DFT results

atomic H adsorbed on Al-terminated RuAl(100) precovered with 2.5 Me-amd per nm², 1.61 nm² cell, Me-amd: N,N'-dimethylacetamidinate | RPBE//rev-vdW-DF2 (remark: the same calculation in rev-vdW-DF2 missed its lab check on clean surfaces; the clean surface's cell may differ in width) | change in adsorbate binding energy from the clean surface (positive = weakened, negative = strengthened): -0.07 eV
antipolar Pbca phase of ZrO2 with Mg and Mo substituted on 3.12% and 3.12% of the cation sites, respectively, unstressed, disorder represented by a single Zr30MgMoO64 quasirandom cell | r²SCAN+rVV10 (remark: not checked against measurements) | ΔE relative to the polar Pca2_1 phase: -13.2 meV per formula unit